Simulation summary

crystal & space group & system & method & remark & result \\
\hline
adsorbate-free Cu(111) & - & surface Cu atom (bonded to 9 Cu, and to Cl and Ge of the adsorbate; 0.1 Å above the adsorbate-free surface's top heavy atom; one of 2 alike) beside intact adsorbed GeCl2, θ = 1.14 nm⁻² & r2SCAN+rVV10 & at best metastable, as a reacted form is lower & shortest bond length Cu-Cu 2.52 Å; longest bond length Cu-Cu 2.57 Å; bond length Cu-Cl (to the adsorbate) 2.37 Å; bond length Cu-Ge (to the adsorbate) 2.83 Å \\
clean (110) facet of rutile-structured GeO2 & - & reaction Ge* + Hhfac(g) → Ge(hfac)* + H* (on O) at a top Ge atom (originally bonded to 5 O), surface area of 1.43 nm² per cell & rev-vdW-DF2//r2SCAN+rVV10 & not checked against measurements; sensitive to the slab's thickness & reaction energy of the ligand's uptake -1.90 eV \\
O at a subsurface interstitial site of the Si/Ti-terminated Ti5Si3(0001) surface & - & O adlayer at 4.2 at./nm² (2 at./cell), most weakly held atom buried at its energetically preferred site 2.15–4.3 Å down, rest of the layer still on the surface & r2SCAN+rVV10 on rescaled rev-vdW-DF2 geometries & the same calculation in rev-vdW-DF2 missed its lab check on pure metals; the slab may have a lower magnetic state; run without spin, though it may be magnetic & energy relative to O on the surface -2.41 eV \\
H interstitial in amorphous In-Mg-O (In:Mg = 5:1) & - & mean value over samples & HSE06 (relaxed in HSE06) + transition-state theory with r2SCAN prefactors & a learned potential made the glass; the activation energy is too high, to judge by measurements on In-Ga-Zn oxides & log10 of the defect's diffusivity in cm²/s (charge +1, at 100 °C) -18.2; log10 of the defect's diffusivity in cm²/s (charge +1, at 200 °C) -14.7; log10 of the defect's diffusivity in cm²/s (charge +1, at 300 °C) -12.4; log10 of the defect's diffusivity in cm²/s (charge +1, at 400 °C) -10.8 \\
the reaction SiH3Cl* → SiH2Cl* + H* on Si-terminated C54-TiSi2(111) precovered with 5.9 I per nm² & - & 1.36 nm² cell & rev-vdW-DF2 & this method missed its lab check on clean surfaces' barriers; the layer has a lower arrangement that the search missed; the saddle has no imaginary mode on a rigid slab; the surface itself rearranges; the layer rearranges into a higher form than its reference, and a lower one may exist & activation barrier from the adsorbed reactant 0.53 eV \\
In-Zn-O in the amorphous phase (In:Zn at. ratio 5:1) & - & nearest metal to an H on metal at an O vacancy holding one H (charge -1; with two electrons trapped on metals) & HSE06 ΔSCF on r2SCAN geometries & not checked against measurements; a learned potential made the glass; without the cell's charged background, about 0.2 eV higher per unit of positive charge; most sites may ionize in a larger cell; some sites aren't minima in HSE06; most sites are probably less stable than at charge +1 & core-level In 3d binding-energy shift (relative to its element's mean in the defect-free film, mean over 11 sites where that is In) -0.07 eV; core-level In 3d binding-energy shift (relative to its element's mean in the defect-free film, lowest of 11 sites where that is In) -0.66 eV; core-level In 3d binding-energy shift (relative to its element's mean in the defect-free film, highest of 11 sites where that is In) 0.43 eV; core-level In 3d binding-energy shift (relative to its element's mean in the defect-free film, mean over the 7 sites where it's bonded to 4 O and 1 H) 0.04 eV; core-level In 3d binding-energy shift (relative to its element's mean in the defect-free film, mean over the 3 sites where it's bonded to 5 O and 1 H) -0.31 eV \\
diffusion of the pair of substitutional Si and a vacancy on Cu sites along the (101)[010] symmetric tilt grain boundary in θ-CuAl2 & - & - & RPBE & not checked against measurements; a lower structure of the clean boundary exists & segregation energy from the same defect in bulk CuAl2 (negative if bound) -0.02 eV \\
In3AlAs4 & P-43m & I on As's site, an ordered alloy, with the pure elements as reservoirs & r2SCAN+rVV10 with HSE06 band edges & not converged with the cell's size; not checked against measurements & formation energy with Fermi level in mid gap 0.65 eV; most stable charge with Fermi level in mid gap 2 e \\
carbon-doped cubic BN (space group F-43m), 1.56% B-site substitution, 1.3×10²¹ cm⁻³ & - & neutral dopant in a 3m configuration, repeated periodically, cell clamped at the dopant-free r2SCAN lattice, SO coupling ignored & DFT-r2SCAN & not checked against measurements & magnetic moment per dopant 1 μB; magnetic moment on C 0.44 μB; magnetic moment on C's neighbors 0.13 μB \\
clean alpha-Al2O3 (1-102) & - & ordered monolayer of the alcohol C10H5F17O (R-OH → RO* + H*, R = 1H,1H,2H,2H-perfluorodecyl, H* on a surface anion), 3.08 molecules/nm², 3 per cell & optB88-vdW on rev-vdW-DF2 geometries & this kind of calculation missed its lab check; such changes were mostly too negative & change in work function on coating (the step in the vacuum level, with no band bending) 0.25 eV \\
gaseous IrH2(Me-amd)(CO) & - & Me-amd: N,N'-dimethylacetamidinate & ωB97X-D3(BJ) & - & dipole moment 4.60 D \\
beta-Si3N4 & P63/m & interstitial Rh, charge 0, spin 1/2, about C1 symmetry, nucleus: Si with 4 N at 1.74 to 1.76 Å, 2.52 Å from the atom with the most spin & r2SCAN on HSE06 geometries & the isotropic part lacks core polarization & isotropic ²⁹Si hyperfine coupling a 5.91 MHz; axial ²⁹Si hyperfine coupling b (A∥ = a + 2b) 0.38 MHz \\
reactant complex of the gas-phase oxidative addition Cu(acac) + CH3OH → CuH(CH3O)(acac) & - & singlet; acac: acetylacetonate & ωB97M-V//ωB97X-D3(BJ) & not checked against measurements & enthalpy at 298 K relative to the separated reactants -70.9 kJ/mol \\
NH3 adsorbed on the Rh(211) surface with 1.7 preadsorbed EtCp ligands per nm² & - & in-plane cell area 1.78 nm² & rev-vdW-DF2 & - & shortest bond from adsorbate N to surface Rh 2.15 Å; longest N-H bond length within the adsorbate 1.03 Å \\
single Sn atom adsorbed on Ti(0001) & - & - & r2SCAN+rVV10 & this method missed its lab check on metal adatoms & adsorption energy from the free atom (negative if bound) -4.326 eV \\
amorphous HfO2 with 6.7 OH/nm² & - & band of the symmetric Hf-O stretch of O bonded to two Hf (one mode per cell) at the reacting site after the step O-H* + O-HfCl3* → (O)2HfCl2* + HCl (earlier: HfCl4 binds at O-H and loses Cl as HCl), in-plane cell area of 1.2 nm² & DFT-PBEsol & such values missed their lab check in r2SCAN+rVV10; one small patch, and a learned potential made the glass; the product may have lower forms & harmonic wavenumber 598 cm-1 \\